Calculated properties

We ran PBEsol on LuSc5Se4P4 [P-1] and found that its enthalpy of formation is -1.38 eV atom⁻¹.

We ran r²SCAN+D3(BJ) on Ag4Mg2Sr [I4/mmm] (remark: doubtful: it includes the strain energy of another functional's geometry) and found that its enthalpy of formation is -0.22 eV atom⁻¹.

When AsOF [P21/c] is calculated with r²SCAN+D3(BJ), the enthalpy of formation is -1.75 eV atom⁻¹.

We ran r2SCAN on Ti3Rh [Cmcm] and found that its enthalpy of formation is -0.47 eV atom⁻¹.